Computed values

Si–N bond scission by aqueous HF/CH3COOH in the SiN_x model cluster Si(NHSiH₃)₂F-NHSiH₃, 3 additional explicit water molecules, 1 M preassociated etchant, associative pathway; LC-ωPBE-D3(BJ)/SMD//B3LYP-D4 (remark: this method missed its lab check; ωB97M-V's Si-N barriers are far below those from measured etch rates); largest free energy barrier at 25 °C measured from the reactants or any preceding minimum: 49.2 kJ/mol; per-bond log10 TST rate (rate in s⁻¹) for 1 M preassociated etchant at T = 25 °C: 4.2